| Crystal | Space group | Case | Theory | Remark | Mean electron mass [electron masses] | lab value |
|---|---|---|---|---|---|---|
| trigonal MgZnSSe | P3m1 | under biaxial strain of +2.4% in the (0001) plane, other dimensions fixed | DFT (PBEsol) | - | 0.14 | - |
| monoclinic Pb₄Zn₂SeTe₅ | Pm | - | DFT (PBE) | doubtful: the result may have an error that comes from the set-up or the analysis | 0.39 | - |
| cubic SrSnO₃ | - | external pressure of 5 GPa | r2SCAN meta-GGA | - | 0.24 | - |
| rhombohedral ordered In₀.₅Al₁.₅O₃ | R3 | biaxial ε∥ = +1.5%, (101̄0) plane | DFT (PBE) | - | 0.34 | - |
| Mo2S3Te | Imm2 | at 2 GPa | vdW-DF-cx | doubtful | 0.65 | - |
| TaNbO5 | Pm | +1.5% biaxial strain in the (001) plane | DFT (PBEsol) | doubtful | 0.43 | - |
| monoclinic ZrSiN₂O | Cc | - | DFT (PBE) | - | 2.25 | - |
| tetragonal CSi₅N₈ | I4̄ | - | DFT (PBEsol) | - | 0.55 | - |
| HfCl4 | P2/c | - | rVV10 | - | 2.37 | - |
| monoclinic Pb₄S₂SeTe | Pm | - | DFT-LDA | - | 0.32 | - |
| cubic BaCaTi₂O₆ (barium calcium titanium oxide) | Fm3̄m | - | PBEsol+U | - | 0.68 | - |
| Mg2CdZn3O6 | P3m1 | +2% biaxial strain in the (11-20) plane | PBEsol+D3 | - | 0.23 | - |
| TiSi2O6 | C222 | - | DFT (PBE) | doubtful | 3.20 | - |
| SnSi3O8 | C2/m | -1% biaxial strain in the (010) plane | r2SCAN meta-GGA | - | 0.40 | - |
| trigonal ordered SnS₁.₇₅Se₀.₂₅ | P3m1 | +1.5% axial strain in the [0001] direction | PBE+D3(BJ) | - | 0.37 | - |
| cubic TiO₂ (titanium oxide) | Fm3̄m | keeping the ZrO₂ lattice | DFT (PBEsol) | - | 0.88 | unstrained TiO2 (anatase, I41/amd): electron mass = 1 m_e (approximate) |